DFT results

* SrSn2Sb2 in C2/m: PBEsol atomic volume 31.5 Å^3/atom